* reaction Ru(acac)3(g) + 9/2 N2H4(g) → Ru(s) + 9 HCN(g) + 6 CO(g) + 15 H2(g), acac: acetylacetonate: rev-vdW-DF2 (remark: this method missed its lab check, putting depositions too far uphill) electronic reaction energy 19.81 eV, reaction free energy with each gas at 1 bar (200 °C) -1.02 eV, reaction free energy with each gas at 1 bar (300 °C) -4.47 eV, reaction free energy with each gas at 1 bar (400 °C) -7.95 eV
* reaction RhCp(CO)2(g) + 12 H2O(g) → Rh(s) + 7 CO2(g) + 29/2 H2(g): rev-vdW-DF2 (remark: this method missed its lab check, putting depositions too far uphill) electronic reaction energy 3.73 eV, reaction free energy with each gas at 1 bar (200 °C) -2.80 eV, reaction free energy with each gas at 1 bar (300 °C) -3.64 eV, reaction free energy with each gas at 1 bar (400 °C) -4.52 eV
* reaction MoO2Cl2(g) + 1/2 chd(g) → Mo(s) + 1/3 C6H6(g) + CO2(g) + 2 HCl(g), chd: 1,3-cyclohexadiene: rev-vdW-DF2 (remark: this method missed its lab check, putting depositions too far uphill) electronic reaction energy 1.33 eV, reaction free energy with each gas at 1 bar (200 °C) 0.09 eV, reaction free energy with each gas at 1 bar (300 °C) -0.13 eV, reaction free energy with each gas at 1 bar (400 °C) -0.36 eV
* reaction Ir(EtCp)(chd)(g) + 13 (CH3)2NNH2(g) → Ir(s) + 13 CH3NCH2(g) + 13 HCN(g) + 43/2 H2(g), chd: 1,3-cyclohexadiene: optB88-vdW//rev-vdW-DF2 (remark: this method missed its lab check, putting depositions too far uphill) electronic reaction energy 21.79 eV, reaction free energy with each gas at 1 bar (200 °C) -7.94 eV, reaction free energy with each gas at 1 bar (300 °C) -12.82 eV, reaction free energy with each gas at 1 bar (400 °C) -17.77 eV
* reaction CoCp(CO)2(g) + 2 SiH2I2(g) → CoSi2(s) + 5/2 C2H2(g) + 2 CO(g) + 4 HI(g): optB88-vdW//rev-vdW-DF2 (remark: this method missed its lab check, putting depositions too far uphill) electronic reaction energy 8.04 eV, reaction free energy with each gas at 1 bar (200 °C) 3.85 eV, reaction free energy with each gas at 1 bar (300 °C) 3.08 eV, reaction free energy with each gas at 1 bar (400 °C) 2.31 eV
* reaction Ti(N(CH3)2)4(g) + 1/2 [Al(N(CH3)2)3]2(g) + 1/2 H2(g) → TiAl(s) + 4 HN(CH3)2(g) + 3 CH3NCH2(g): r²SCAN+rVV10//rev-vdW-DF2 (remark: this method missed its lab check, putting depositions too far uphill) electronic reaction energy 6.66 eV, reaction free energy with each gas at 1 bar (200 °C) 2.62 eV, reaction free energy with each gas at 1 bar (300 °C) 1.82 eV, reaction free energy with each gas at 1 bar (400 °C) 1.03 eV
* reaction Ti(CH3CH(CH3)O)4(g) + Si2H6(g) → TiSi2(s) + 4 CH3C(CH3)O(g) + 5 H2(g): rev-vdW-DF2 (remark: this method missed its lab check, putting depositions too far uphill) electronic reaction energy 5.04 eV, reaction free energy with each gas at 1 bar (200 °C) -0.41 eV, reaction free energy with each gas at 1 bar (300 °C) -1.37 eV, reaction free energy with each gas at 1 bar (400 °C) -2.34 eV
* reaction 4 RuSi(s) + Ru(Me-amd)2(CO)2(g) → Si3N4(s) + SiO2(s) + 5 Ru(s) + 11/2 C(s) + 9/2 CH4(g), Me-amd: N,N'-dimethylacetamidinate: r²SCAN+rVV10//rev-vdW-DF2 (remark: this method missed its lab check, putting depositions too far uphill) electronic reaction energy -12.80 eV, reaction free energy with each gas at 1 bar (200 °C) -14.10 eV, reaction free energy with each gas at 1 bar (300 °C) -14.30 eV, reaction free energy with each gas at 1 bar (400 °C) -14.48 eV